Ga2AlNP2 (No. 44) (at 8 GPa) was studied in LDA (VWN), where its calculated E_g^dir equals 0.434 eV.
K2CaCdSb2 (P-4m2) (+2.4% uniaxial strain along [100], other dimensions held) was studied in DFT (r2SCAN), where its lowest zone-centre optic mode frequency (negative when imaginary) equals 70.09 1/cm.
ordered Mg0.5Zn0.5Se (No. 160) was studied in DFT-PBEsol, where its lowest zone-centre optic mode frequency (negative when imaginary) equals 49.67 1/cm, its orientationally averaged electronic relative permittivity ε_r,∞ equals 6.006, its mean phonon thermal conductivity κ_ph at a temperature of 300 K equals 11.37 W/(m K), its κ_L perpendicular to c at 300 K equals 11.93 W/(m K), its c-axis component of the lattice thermal conductivity tensor at 300 K equals 10.24 W/(m K) and its average κ_L at 300 K (isotopically pure) equals 11.92 W/(m K).
Within DFT (r2SCAN), KNa2Ag3SbP (No. 160) is found to have a mean atomic volume of 25.2 Å³/atom.
Within hybrid DFT (HSE06), Mn2FeIn (F-43m) (remark: not the ground state; doubtful; without LO-TO splitting) is found to have a highest-frequency Γ mode without LO–TO splitting of 199 1/cm.
Within hybrid DFT (HSE06), SrLaSi2 (No. 63) is found to have a lowest zone-centre optic mode frequency (negative when imaginary) of 79.07 1/cm.
Within hybrid DFT (HSE06), GaSbO3 (No. 160) (at 1.5 GPa) is found to have a calculated E_g^dir of 4.641 eV.
Within DFT-PBEsol, stannite-type Cu2ZnGeS4 (-1% biaxial strain in the (001) plane) is found to have a lowest zone-centre optic mode frequency (negative when imaginary) of 80.32 1/cm.